HISS run on Si dangling bond with two C back-bonds and one N back-bond near the nitridated SiO2/4H-SiC(11-20) interface, 0.6 Å into the 4H-SiC from interface 1, total charge 0, reaction: Si• + NH3 → Si-NH2 + H (remark: one path at one site in one model; the bonds that change differ from those named; not checked against measurements) finished: forward barrier = 1.40 eV, reverse barrier = 0.47 eV, reaction energy (final less initial state) = 0.93 eV
r2SCAN meta-GGA run on ZnO with 33.3% cation-site Mg doping in the layered-hexagonal (h-BN-type) phase, layers held planar, lattice-matched in plane to wurtzite (0001), biaxially strained by +2%, one SQS supercell (Zn32Mg16O48) (remark: not checked against measurements) finished: lattice constant a = 3.312 Å, lattice constant c = 4.574 Å
r2SCAN+rVV10 run on uncovered (111) face of iridium, N atom (bonded to 2 C and Hf; one of 2 alike) of intact adsorbed Hf(NMe2)4, coverage 0.98 × 10¹⁴ cm⁻² finished: bond length N-C = 1.45 Å, bond length N-Hf = 2.05 Å, height above the adsorbate-free surface's top heavy atom = 3.7 Å
DD-r2SCAN run on rutile stannic oxide, substitutional Mg impurity at the Sn site, charge-state-specific ground-state geometry (remark: not checked against measurements) finished: transition level above valence band (-1/-2) = 1.87 eV, pressure coefficient of the transition level's height above the valence band (-1/-2) = -1 meV/GPa, pressure coefficient of the transition level's depth below the conduction band (-1/-2) = 54 meV/GPa